Calculated properties

the gas-phase reaction CH3CH(CH3)NC(CH3)NC(CH3)CH3 → CH3C(CH3)NC(CH3)N + CH3CHCH3 was studied in a collision-limit estimate on ωB97M-V//PBE0-D3(BJ) with Lindemann falloff (remark: not checked against measurements), where its log10 of an upper bound on the rate constant in s⁻¹ (300 °C, in 100 Pa of N2) equals -8.3.

the gas-phase reaction CH3CH2CHCH2 → CH2CHCH2 + CH3 was studied in a collision-limit estimate on CCSD(T)//PBE0-D3(BJ) with Lindemann falloff (remark: not checked against measurements; the program warned about an electronic state), where its log10 of an upper bound on the rate constant in s⁻¹ (300 °C, in 100 Pa of N2) equals -10.0.

Within a collision-limit estimate on ωB97M-V//PBE0-D3(BJ) with Lindemann falloff, the gas-phase reaction CH3Cl → CH3 + Cl (remark: not checked against measurements) is found to have a log10 of an upper bound on the rate constant in s⁻¹ (300 °C, in 100 Pa of N2) of -19.2.

the gas-phase reaction HfBr3 → HfBr2 + Br was studied in a collision-limit estimate on ωB97M-V//PBE0-D3(BJ) with Lindemann falloff (remark: not checked against measurements; spin-contaminated), where its log10 of an upper bound on the rate constant in s⁻¹ (300 °C, in 100 Pa of N2) equals -23.4.